First-principles data

Within r²SCAN ΔSCF, an In atom (with a share of the trapped electrons; neighbours O at 2.13, 2.22, 2.29 and 2.34 Å; nearest metal Zn at 2.55 Å; 1.93 Å from the defect) at an O vacancy with one H 4.0 Å away (charge -1; as H on metal; the missing O was bonded to 4 Zn; the metals nearest to the vacant site are In at 1.9 Å, Zn at 2.0 Å, Zn at 2.0 Å, Zn at 2.0 Å and In at 3.2 Å) in a-InZnO (In:Zn = 1:5) (remark: not checked against measurements; a learned potential made the glass; it may ionize in a larger cell; metals trap two of the electrons, and in HSE06 such forms are almost never as stable as charge +1; without the cell's charged background, about 0.2 eV higher per unit of positive charge) is found to have an In 3d core-level shift (CLS) from the mean In binding energy in the pristine film of -0.43 eV. The reaction Ge-Se + HCl → Ge-Cl + H-Se of one molecule with one Ge-Se bond in GeSe2 (amorphous) (product state for one 2.5 Å Ge–Se bond chosen for a low-energy transition state, attacked Ge bonded to 3 Se, leaving Se bonded to 2 Ge with a bond angle of 93°) was studied in r²SCAN+rVV10 (remark: a learned potential made the glass), where its Bader charge on the attacked Ge atom equals 0.81 e, its atoms-in-molecules (AIM) net charge of the leaving selenium equals -0.18 e, its partial charge (Bader) on the molecule's Cl equals -0.60 e and its Bader charge of the transferred hydrogen equals 0.02 e. Within HSE06, substitutional F_N in the TiN(001)-electrode/a-HfO2/TiN(001)-electrode stack (at interface 1, in the electrode monolayer next to the oxide, with 5 Ti–defect bonds, 8.6×10¹³ cm⁻²) (remark: one site in one model) is found to have a net atomic charge of F from Bader analysis of -0.88 e. Within LC-ωPBE-D3(BJ)/SMD//B3LYP-D4, Ge–Si bond cleavage in Ge(OH)F2-SiH3 (a cluster model of SiGe) by OH⁻ in aqueous solution (associative attack at 1 molar etchant, with 3 more water molecules included explicitly) (remark: this method missed its lab check; ωB97M-V's barriers for Ge and SiGe are far above those from measured etch rates) is found to have a Gibbs free energy of activation ΔG‡ at 25 °C for the greatest climb from the reactants or any previously reached minimum of 159.0 kJ mol⁻¹ and a log10 k (Eyring, per bond, k in s⁻¹, 25 °C, 1 M etchant) of -15.1. The As_Ga defect in cubic GaP (net magnetization 0 μB (q = +2), 1 μB (q = +1)) was studied in r²SCAN + one-dimensional multiphonon theory with HSE06 coupling (remark: the same atoms are lower as another defect; other routes probably dominate; depends on where the coupling is taken; such values missed their lab check badly, and real capture can be far faster), where its hole trapping cross-section at 300 K, direct multiphonon mechanism, trap charge +1 before capture equals 1.5e-18 cm². A manganese-on-carbon substitution in hexagonal titanium silicon carbide in P6_3/mmc, no. 194 was studied in r2SCAN, where its partial charge on manganese from Bader analysis equals -0.58 e, its local magnetic moment on Mn equals 1.17 μB, its defect relaxation volume equals 9.1 Å³, its closest Mn-Ti contact equals 1.96 Å and its closest Mn-C contact equals 2.12 Å. Within ωB97M-V/SMD//B3LYP-D4, the third transition state in the aqueous cleavage of the Si-O bond of Si(CH3)2-O in the ring Si(CH3)2O(SiH2O) (a cluster model of a low-k organosilicate) by H3PO4 (3 further explicit waters, etchant at 1 mol/L, associative path; at this point: Si-O breaks) is found to have a Si–O(leaving group) Wiberg bond index of 0.36, a net atomic charge of the silicon centre from intrinsic atomic orbitals of 1.66 e and a net atomic charge of the leaving O from IAO population analysis of -0.85 e. the reaction AlCl2F* → AlCl2* + F* on Al-terminated NiAl(100) was studied in rev-vdW-DF2 (remark: this method missed its lab check), where its reaction barrier measured from the adsorbed reactant equals 0.49 eV and its TS energy vs. gas-phase reactant equals -2.26 eV.